DFT results

| Crystal | Case | Theory | Remark | Average ECN of Ta | Mean Ta bond distance [Å] | Average net Bader charge per Ta atom [e] | Average number of cations bonded to N | Mean N bond distance [Å] | Average net Bader charge per N atom [e] |
|---|---|---|---|---|---|---|---|---|---|
| substrate-free Hf0.5Zr0.5O2 film with a thickness of 6 cation layers, cut parallel to the (100) plane of the polar Pca21 crystal | polar axis c, Hf and Zr in alternate planes, 1×2 cell, bare, doped with 1 Ta for Hf and 1 N for O per 51 Å² cell, dopants in the outermost cation layer at the face with the lower vacuum level before doping | r2SCAN+rVV10 | not checked against measurements; the doped film is only metastable | 4.2 | 1.915 | 2.73 | 4 | 2.170 | -1.62 |